Computed values

Within r2SCAN, the (11-24) surface of hexagonal HfTiCu (P63/mmc) is found to have a workfunction of 3.87 eV.

Within r2SCAN, Ni2N (P4/mmm) is found to have a cell volume per atom of 9.4 Å3/atom.